| compound | symmetry | system | functional | lowest optical phonon at the zone centre (negative if imaginary) [cm⁻¹] |
|---|---|---|---|---|
| NbF4 | #139 | - | rVV10 | 95.54 |
| ordered Mg0.25Zn0.75Se | #160 | same cell size and shape as CdZn3Se4 | PET-OMat-S (machine-learned potential) | 40.69 |
| In2Al2N3P | #8 | under uniaxial strain of +1% in the [001] direction | PET-OMat-S+D3(BJ) (machine-learned potential) | 84.25 |
| TiMoGe2Si2 | #38 | - | DFT-PBEsol | 135.0 |